The vacancy-fluorine pair (V<sub>O</sub>–F<sub>O</sub>) in zirconium silicate (ZrSiO<sub>4</sub>) (No. 141) (charge -2, spin 1/2, about Cs symmetry, nucleus: Si with 4 O at 1.63 to 1.67 Å, 2.8 Å from the atom with the most spin) was studied in DD-PBE0 on HSE06 geometries (remark: the isotropic part lacks core polarization), where its ²⁹Si isotropic hyperfine coupling constant equals 3.86 MHz and its anisotropic ²⁹Si hyperfine constant b (A∥ = a + 2b) equals 0.59 MHz.